Simulation summary

| Formula | Space group | Functional | Result |
|---|---|---|---|
| Zn3FeSn4P16O48 | P2 | r2SCAN meta-GGA | lowest optical phonon frequency at Γ 38 cm-1; maximum phonon frequency ω_max at the Gamma point (no NAC) 1351 cm-1 |
| In2ZrSe3 | P21/m | r2SCAN+rVV10 | lowest optical phonon frequency at Γ 32 cm-1; maximum phonon frequency ω_max at the Gamma point (no NAC) 234 cm-1 |
| MnSc2O4 | Fd-3m | r2SCAN+U | lowest optical phonon frequency at Γ 129 cm-1 |
| Nd3FeO6 | Cmc21 | r2SCAN meta-GGA | lowest optical phonon frequency at Γ 73 cm-1 |
| La2Cu5Ga3 | P4mm | r2SCAN meta-GGA | lowest optical phonon frequency at Γ -48 cm-1; maximum phonon frequency ω_max at the Gamma point (no NAC) 227 cm-1 |
| NdCrO3 | Pnma | r2SCAN meta-GGA | lowest optical phonon frequency at Γ 94 cm-1 |
| Mn2Mo3O8 | P63mc | r2SCAN meta-GGA | lowest optical phonon frequency at Γ 60 cm-1 |
| Y15RuAu16 | Fm-3m | r2SCAN meta-GGA | lowest optical phonon frequency at Γ 6 cm-1; maximum phonon frequency ω_max at the Gamma point (no NAC) 185 cm-1 |
| pyrite-type CdSe2 | - | r2SCAN+rVV10 | lowest optical phonon frequency at Γ 41 cm-1; maximum phonon frequency ω_max at Γ (with NAC) 272 cm-1 |
| NpNbO4 | C2/c | r2SCAN meta-GGA | lowest optical phonon frequency at Γ 94 cm-1 |
| Y5Ru2O12 | C2/m | r2SCAN meta-GGA | lowest optical phonon frequency at Γ 109 cm-1 |
| SmCrO3 | Pnma | r2SCAN meta-GGA | lowest optical phonon frequency at Γ 95 cm-1 |
| Mg4Mo2O9 | C2/c | r2SCAN meta-GGA | lowest optical phonon frequency at Γ 76 cm-1 |
| stibioclaudetite (SbAsO3) | P21/c | r2SCAN+rVV10 | lowest optical phonon frequency at Γ 37 cm-1; maximum phonon frequency ω_max at Γ (with NAC) 811 cm-1; out-of-plane static dielectric constant 9.75 |
| Ba2CrNbO6 | P63/mmc | r2SCAN meta-GGA | lowest optical phonon frequency at Γ 55 cm-1 |
| CaNiSi2O6 | C2/c | r2SCAN+U | lowest optical phonon frequency at Γ 112 cm-1 |
| Fr3As2Cl9 | Pnma | r2SCAN+rVV10 | lowest optical phonon frequency at Γ 22 cm-1; maximum phonon frequency ω_max at Γ (with NAC) 323 cm-1 |